ZB InP, O_P-S_P complex, charge +1, spin 1/2, about Cs symmetry, nucleus: In with 1 O at 2.31 Å, 2 P at 2.58 Å and 1 S at 2.72 Å, with the most spin by HSE06 (remark: this charge is never the stable one; the isotropic part lacks core polarization) → principal ¹¹⁵In hyperfine coupling constant of smallest magnitude 2152 MHz, principal ¹¹⁵In hyperfine coupling constant of intermediate magnitude 2155 MHz, ¹¹⁵In HFC tensor principal value of greatest magnitude 2241 MHz
bixbyite In2O3 (space group Ia-3, no. 206), C_O-Ga_In complex, charge +3, spin 1/2, on the In site with 6 O at a mean 2.19 Å, about C1 symmetry, nucleus: In with 5 O at 2.09 to 2.31 Å, 3.4 Å from the atom with the most spin by HSE06 (remark: probably depends on the cell's size; the isotropic part lacks core polarization) → principal ¹¹⁵In hyperfine coupling constant of smallest magnitude 241 MHz, principal ¹¹⁵In hyperfine coupling constant of intermediate magnitude 241 MHz, ¹¹⁵In HFC tensor principal value of greatest magnitude 244 MHz